formula & system & functional & remark & result \\
\hline
silicon (111) surface terminated with one OH group per outermost atom & band of the skeletal bend at Mo bonded to Cl and three O (mixed with the torsion of OH bonded to Si; 2 modes per cell) at the reacting site after the step O-H* + MoO2Cl2 → O-MoO2Cl* + HCl, computational cell 1.2 nm² in area & PBEsol & not checked against measurements; an idealized termination; the product may have lower forms & out-of-plane IR intensity per cell 17 km/mol \\
perovskite BaTiO3:Ca,Hf (6 Ca_Ba + 6 Hf_Ti per 8 f.u.) & single special quasirandom structure, fully relaxed (zero stress), SG Cc & r2SCAN+rVV10 & not checked against measurements & effective coordination number (ECoN) of Ca 6.8; Δr_max(Ca) from the ideal site 0.44 angstrom; average Hf–ligand bond length 2.073 angstrom; d_min of Hf bonds 2.024 angstrom; effective coordination number (ECoN) of Hf 5.9; Δr_max(Hf) from the ideal site 0.11 angstrom \\